Crystal  System  Functional  Remark  Electron-impact ionization rate coefficient (Maxwellian electrons, kT = 2 eV) [m³/s]  Electron-impact ionization rate coefficient (Maxwellian electrons, kT = 3 eV) [m³/s]  Electron-impact ionization rate coefficient (Maxwellian electrons, kT = 5 eV) [m³/s]  Electron-impact ionization rate coefficient (Maxwellian electrons, kT = 10 eV) [m³/s]
gaseous C2HF5  name: pentafluoroethane  binary-encounter-Bethe (BEB) theory on Hartree-Fock orbitals with an ωB97M-V threshold  not checked against measurements; its ionization threshold is unsure  1.1e-17  1.9e-16  2.5e-15  2.5e-14
gaseous Mo(allyl)  name: (allyl)molybdenum  binary-encounter-Bethe (BEB) theory on Hartree-Fock orbitals with an ωB97M-V threshold  not checked against measurements; Hartree-Fock's electronic state may differ from DFT's  1.3e-15  7e-15  3.2e-14  1.3e-13
gaseous CHClBr  name: bromochloromethyl radical  binary-encounter-Bethe (BEB) theory on Hartree-Fock orbitals with an ωB97M-V threshold  not checked against measurements  2.9e-16  2.2e-15  1.3e-14  6.7e-14
gaseous Ni(dmap)  name: (1-dimethylamino-2-propoxo)nickel  binary-encounter-Bethe (BEB) theory on Hartree-Fock orbitals with an ωB97M-V threshold  not checked against measurements; Hartree-Fock's electronic state may differ from DFT's  1.1e-15  5.3e-15  2.6e-14  1.2e-13
gaseous AlH(NCO)  name: hydrido(isocyanato)aluminium  binary-encounter-Bethe (BEB) theory on Hartree-Fock orbitals with an ωB97M-V threshold  not checked against measurements  3.9e-16  2.3e-15  1.2e-14  5.6e-14
gaseous RhMeCl  name: chloro(methyl)rhodium  binary-encounter-Bethe (BEB) theory on Hartree-Fock orbitals with an ωB97M-V threshold  not checked against measurements; Hartree-Fock's electronic state may differ from DFT's  4.1e-16  3e-15  1.8e-14  8.8e-14
gaseous MoCp2  name: bis(cyclopentadienyl)molybdenum  binary-encounter-Bethe (BEB) theory on Hartree-Fock orbitals with an ωB97M-V threshold  not checked against measurements; Hartree-Fock's electronic state may differ from DFT's  2e-15  1.1e-14  5e-14  2.2e-13
gaseous SO2Cl2  name: sulfuryl chloride  binary-encounter-Bethe (BEB) theory on Hartree-Fock orbitals with an ωB97M-V threshold  not checked against measurements  7.8e-17  9.5e-16  8.5e-15  5.6e-14
gaseous TiCp(OMe)  name: (cyclopentadienyl)(methoxo)titanium  binary-encounter-Bethe (BEB) theory on Hartree-Fock orbitals with an ωB97M-V threshold  not checked against measurements; Hartree-Fock's electronic state may differ from DFT's  1.1e-15  5.9e-15  3e-14  1.4e-13
gaseous Ru(chd)(CO)3  name: tricarbonyl(1,3-cyclohexadiene)ruthenium  binary-encounter-Bethe (BEB) theory on Hartree-Fock orbitals with an ωB97M-V threshold  not checked against measurements; Hartree-Fock's electronic state may differ from DFT's  7.2e-16  5e-15  3.1e-14  1.6e-13
gaseous SiCl2(CO)  name: carbonyldichlorosilicon  binary-encounter-Bethe (BEB) theory on Hartree-Fock orbitals with an ωB97M-V threshold  not checked against measurements  2.9e-16  2.4e-15  1.6e-14  8.2e-14
gaseous ZrEtCl  name: chloro(ethyl)zirconium  binary-encounter-Bethe (BEB) theory on Hartree-Fock orbitals with an ωB97M-V threshold  not checked against measurements; Hartree-Fock's electronic state may differ from DFT's; a ground state's spin is unsure  1.4e-15  6.5e-15  3e-14  1.2e-13
gaseous SiH3(tBu)  name: (tert-butyl)silane  binary-encounter-Bethe (BEB) theory on Hartree-Fock orbitals with an ωB97M-V threshold  not checked against measurements  2.4e-16  2.3e-15  1.7e-14  9.8e-14
gaseous WCl6  name: tungsten hexachloride  binary-encounter-Bethe (BEB) theory on Hartree-Fock orbitals with an ωB97M-V threshold  not checked against measurements; Hartree-Fock's electronic state may differ from DFT's  3e-16  3.2e-15  2.5e-14  1.4e-13
gaseous Ir(hfac)(CO)  name: carbonyl(hexafluoroacetylacetonato)iridium  binary-encounter-Bethe (BEB) theory on Hartree-Fock orbitals with an ωB97M-V threshold  not checked against measurements; Hartree-Fock's electronic state may differ from DFT's  4.7e-16  3.3e-15  2.1e-14  1.2e-13
gaseous Ru(MeCp)  name: (methylcyclopentadienyl)ruthenium  binary-encounter-Bethe (BEB) theory on Hartree-Fock orbitals with an ωB97M-V threshold  not checked against measurements; Hartree-Fock's electronic state may differ from DFT's  1.9e-15  9.1e-15  4.1e-14  1.7e-13
gaseous Ru(allyl)Br  name: (allyl)bromoruthenium  binary-encounter-Bethe (BEB) theory on Hartree-Fock orbitals with an ωB97M-V threshold  not checked against measurements; Hartree-Fock's electronic state may differ from DFT's  6.6e-16  4.6e-15  2.6e-14  1.2e-13
gaseous Si(OMe)3(OtBu)  name: (tert-butoxy)trimethoxysilane  binary-encounter-Bethe (BEB) theory on Hartree-Fock orbitals with an ωB97M-V threshold  not checked against measurements  2.6e-16  2.8e-15  2.4e-14  1.5e-13
gaseous CF3CH=CHF  name: (E)-1,3,3,3-tetrafluoropropene  binary-encounter-Bethe (BEB) theory on Hartree-Fock orbitals with an ωB97M-V threshold  not checked against measurements  5.5e-17  5.6e-16  4.8e-15  3.5e-14
gaseous SiBr(OMe)2  name: bromodimethoxosilicon  binary-encounter-Bethe (BEB) theory on Hartree-Fock orbitals with an ωB97M-V threshold  not checked against measurements  4.3e-16  3.1e-15  1.9e-14  9.9e-14
gaseous TaMeCl2  name: dichloro(methyl)tantalum  binary-encounter-Bethe (BEB) theory on Hartree-Fock orbitals with an ωB97M-V threshold  not checked against measurements; Hartree-Fock's electronic state may differ from DFT's; a ground state's spin is unsure  4.8e-16  3.4e-15  2e-14  1e-13
gaseous GeH3(NH2)  name: aminogermane  binary-encounter-Bethe (BEB) theory on Hartree-Fock orbitals with an ωB97M-V threshold  not checked against measurements  1.8e-16  1.5e-15  1e-14  5.2e-14
gaseous F3NO  name: trifluoramine oxide  binary-encounter-Bethe (BEB) theory on Hartree-Fock orbitals with an ωB97M-V threshold  not checked against measurements  1.1e-17  1.8e-16  2.1e-15  1.9e-14
gaseous PbH2  name: lead dihydride  binary-encounter-Bethe (BEB) theory on Hartree-Fock orbitals with an ωB97M-V threshold  not checked against measurements; too low, as an outer core shell is left out  4.9e-16  3.1e-15  1.5e-14  5.9e-14